Simulation summary

| Formula | System | Theory | Remark | Result |
|---|---|---|---|---|
| bare Ru(0001) | reaction Hf(NEtMe)4 → Hf(NEtMe)3* + NEtMe* (Hf(NEtMe)4 = tetrakis(ethylmethylamido)hafnium) at a full inhibitor layer of bis(dimethylamino)dimethylsilane (bound by SiMe2(NMe2)2 → SiC6H17N2* + ½ H2; 1.9 per nm²), less one molecule per cell,, 1.57 nm² cell | r2SCAN+rVV10 | not checked against measurements | reaction energy with the products still adsorbed, referenced to the separated reactants -0.94 eV |
| SiH$_4$* + Br* → SiH$_3$* + HBr* step on the (110) surface of Mo | - | optB88-vdW//rev-vdW-DF2 | not checked against measurements | ΔE$_{rxn}$ (species adsorbed separately) 2.20 eV |
| the reaction SiFN(CH3)2* → SiN(CH3)2* + F* on Si-terminated NbSi2(10-12) | - | r2SCAN+rVV10//rev-vdW-DF2 | not checked against measurements | ΔE$_{rxn}$ (species adsorbed separately) 0.08 eV |
| OH-terminated amorphous SiO$_2$ (4.1 OH nm⁻²) | reaction [C2H3O2]* + Ru(dmpd)2 → dmpd* + [C2H3O2]Ru(dmpd) (Ru(dmpd)2 = bis(2,4-dimethylpentadienyl)ruthenium) at a full inhibitor layer of acetic acid (bound by AcOH + OH* → C2H3O2* + H2O; 3.4 per nm²), cell footprint 1.45 nm² | optB88-vdW//r2SCAN+rVV10 | not checked against measurements; one patch of a glass that a learned potential made; the slab has a lower form | ΔE$_{rxn}$ (separated reactants → separated products) 1.54 eV |